First-principles data

## ordered In$_{0.4}$Ga$_{0.6}$Sb (C2, No. 5)
PBE results
crystal density: 5.358 g/cm³
nearest-neighbor distance averaged over all atoms: 2.730 angstrom
lattice constant a: 14.23 angstrom
cell length b: 6.385 angstrom
c-axis length: 10.07 angstrom
conventional unit cell angle β: 134.8 °

## YPSe$_2$Te$_2$ (P-6m2, No. 187)
PBE+D3(BJ) results
crystal density: 5.641 g/cm³
nearest-neighbor distance averaged over all atoms: 2.822 angstrom
lattice constant a: 4.009 angstrom
c-axis length: 11.28 angstrom
average P-site bond length (6 nearest neighbors): 2.790 angstrom

## willemite-II Si$_3$N$_4$, +3% biaxial strain in the (001) plane
PBE results
crystal density: 3.314 g/cm³
nearest-neighbor distance averaged over all atoms: 1.770 angstrom
shortest N–X distance (X in the first shell): 1.770 angstrom
maximum first-shell bond length around nitrogen: 1.781 angstrom
relative change in the (001) interplanar spacing: -2.955 %
experiment: unstrained Si3N4 (phase not stated): density = 3.2 g/cm³ (fiber)

## Sn$_2$KPCl$_6$ (P4/mmm, No. 123)
PBEsol results
crystal density: 2.894 g/cm³
nearest-neighbor distance averaged over all atoms: 2.858 angstrom
lattice constant a: 5.266 angstrom
c-axis length: 10.76 angstrom
average K-site bond length (12 nearest neighbors): 3.597 angstrom

## NiPt$_3$MnFe$_3$ (P2/m, No. 10)
PBEsol results
crystal density: 13.81 g/cm³
nearest-neighbor distance averaged over all atoms: 2.558 angstrom
lattice constant a: 4.518 angstrom
cell length b: 2.683 angstrom
c-axis length: 8.774 angstrom
conventional unit cell angle β: 101.7 °

## cubic CsCdCl3 (Pm-3m), +2% biaxial strain in the (001) plane
PBEsol results
crystal density: 4.022 g/cm³
nearest-neighbor distance averaged over all atoms: 2.831 angstrom
shortest Cl–X distance (X in the first shell): 2.572 angstrom
maximum first-shell bond length around chlorine: 2.656 angstrom
relative change in the (001) interplanar spacing: -1.251 %
experiment: unstrained CsCdCl3 (P63/mmc): density = 3.96 g/cm³ (single crystal, measured density)

## Zr3Sn3N8 (P-6)
PBE results
crystal density: 5.059 g/cm³
nearest-neighbor distance averaged over all atoms: 2.059 angstrom
lattice constant a: 8.963 angstrom
c-axis length: 3.500 angstrom
average Zr-site bond length (4 nearest neighbors): 2.068 angstrom

## NbTiSiGe (Pmmm)
PBE results
crystal density: 6.269 g/cm³
nearest-neighbor distance averaged over all atoms: 2.632 angstrom
lattice constant a: 3.637 angstrom
cell length b: 3.805 angstrom
c-axis length: 4.622 angstrom
average Nb-site bond length (12 nearest neighbors): 2.855 angstrom

## Si$_3$P$_4$ (I-43d, No. 220)
PBE results
crystal density: 2.620 g/cm³
nearest-neighbor distance averaged over all atoms: 2.277 angstrom
lattice constant a: 8.080 angstrom
average P-site bond length (3 nearest neighbors): 2.277 angstrom

## Al$_3$As$_2$Sb (P3m1, No. 156)
r²SCAN results
crystal density: 3.903 g/cm³
nearest-neighbor distance averaged over all atoms: 2.499 angstrom
lattice constant a: 4.132 angstrom
c-axis length: 20.29 angstrom
average Al-site bond length (4 nearest neighbors): 2.534 angstrom

## ordered Sr$_{0.5}$Ba$_{0.5}$ZrO$_3$ (P4/mmm, No. 123)
r²SCAN results
crystal density: 5.738 g/cm³
nearest-neighbor distance averaged over all atoms: 2.259 angstrom

## AlGa$_5$N$_6$ (P3m1, No. 156)
PBE results
crystal density: 5.495 g/cm³
nearest-neighbor distance averaged over all atoms: 1.950 angstrom
lattice constant a: 3.203 angstrom
c-axis length: 15.63 angstrom
average N-site bond length (4 nearest neighbors): 1.959 angstrom